Calculated properties

| formula | symmetry | system | method | remark | theoretical band gap [eV] |
|---|---|---|---|---|---|
| K2AuAs | Cmcm | - | RS-DDH | - | 1.77 |
| MgLa2TiO6 | C2/m | - | vdW-DF2 | - | 3.31 |
| Mg2ZnHgS4 | P-42m | - | r²SCANh | - | 2.77 |
| BaFNiP | P4/nmm | -1.6% biaxial strain in the (001) plane | HISS | - | 0.00 |
| Cl4GaIn2Na | P2/m | - | HSE06 | - | 1.95 |
| OPt3S2SeTe2 | Cm | - | optPBE-vdW | - | 0.00 |
| MgMnPt2 | Pmmm | - | HSE06 | - | 0.00 |
| AgCuF6 | R-3 | +2.4% biaxial strain in the (11-20) plane | HSE06 | doubtful: two programs disagree under PBEsol | 2.35 |
| MoTaW4 | Cmmm | - | HSE06 | - | 0.00 |
| CdTe6Zn5 | P3m1 | - | HSE06 | - | 1.88 |
| BNiW | Cmcm | - | r2SCAN | - | 0.00 |
| ordered AlP0.75As0.25 | R3m | - | RS-DDH | - | 2.11 |